Q: What does r²SCAN give for an In atom (neighbours O at 2.06, 2.07, 2.08 and 2.10 Å; nearest metal Zn at 3.01 Å; 3.78 Å from the defect) at an O vacancy holding one H (charge 0; as H on metal; the missing O was bonded to 1 Ga and 3 Zn; nearest metals Ga at 1.6 Å, Zn at 1.8 Å, Zn at 2.2 Å, Zn at 3.7 Å and Zn at 3.8 Å) in a-InGaZnO4 at a low density of 4.75 g/cm³ (remark: not checked against measurements; a learned potential made the glass; this method's Ga and In couplings were 30 to 70% too small in two measured radicals; the isotropic part lacks core polarization; this form is never the stable one in HSE06)?
A: The isotropic part of the ¹¹⁵In hyperfine tensor is 201 MHz, the smallest-magnitude eigenvalue of the In-115 hyperfine matrix is 197 MHz, the principal value of A(¹¹⁵In) with the second-largest magnitude is 197 MHz and the ¹¹⁵In hyperfine interaction along the principal axis of strongest coupling is 208 MHz.